With r²SCAN, we obtain for Hf2SiO6 in C2/c a cell volume per atom of 10.4 Å3/atom.